First-principles data

Compound; Space group; Case; Theory; Theoretical Eg [eV]
NbLuSe4; P2/c; -; DD-r²SCANH; 0.84
W3NiB4; Cm; sheared by +1.8% between the [100] and [010] axes; HISS; 0.00
RhAuS2; R-3m; -; r2SCAN meta-GGA; 0.92
TlInSe; P21/m; -; SOGGA; 0.00